First-principles data

PBEsol+D3 predicts that cubic cesium hexafluorosilicate (space group Fm-3m, cubic) has a calculated band gap of 7.53 eV.

SevenNet-l3i5 (machine-learned potential) predicts that Cu3Au-type Pt3Ni ((001) in-plane biaxial strain of -0.5%) has a volume of 14.5 Å³ per atom.

revTPSS gives WPt (space group Pmma) a density of states within about 0.2 eV of the Fermi level of 0.638 states/eV per atom and a mean Fermi velocity of 4.040 10⁵ m/s.

rev-vdW-DF2 predicts that BaCdAsF (space group P4/nmm) (+2% uniaxial strain along [001]) has a hole mass (harmonic mean over directions) of 0.351 m_e, an energy relative to the unstrained cell of 1.208 meV/atom and a uniaxial stress, positive in tension of 0.807 GPa.

DFT (r2SCAN) gives hexagonal Hg3Li (space group P63/mmc, hexagonal) a density of states within about 0.2 eV of the Fermi level of 0.271 states/eV per atom.

DFT-PBEsol gives rhombohedral GaAlS3 (space group R-3, rhombohedral) a hole mass (harmonic mean over directions) of 0.601 m_e, a shear modulus (Hill average) of 40.66 GPa, a Young's modulus (Hill average) of 107.2 GPa, an elastic constant C11 of 169.6 GPa and an elastic constant C12 of 76.94 GPa.

DFT-PBEsol predicts that tetragonal La2NiAlO6 (space group P4/mmm, tetragonal) has a net magnetic moment of 0.02 μB per atom.

DFT-PBEsol gives a sheet of Ge2SSe (+1% biaxial strain in its plane) an electron affinity of 3.43 eV.